[RPBE] sulfur substituted for molybdenum at the (114)[1-10] symmetrical tilt grain boundary in C11b-structured MoSi2, areal solute density 1/0.81 nm⁻² (remark: not checked against measurements; the solute relaxes over 1 Å off that site): lowest segregation energy, referenced to a substitutional site in bulk MoSi2 (negative values favour segregation) = -2.06 eV
[RPBE] substitutional B on Si sites at the MoSi2(110)/TiN(111) interface (tetragonal MoSi2, Ti-terminated TiN), 1 solute per 0.71 nm², 4:9 surface unit cell match, twist angle 0.1°, TiN strain 0.9% and 0.6% (remark: not checked against measurements; an idealized interface, with no sites tried inside the TiN): lowest segregation energy, referenced to a substitutional site in bulk MoSi2 (negative values favour segregation) = -0.87 eV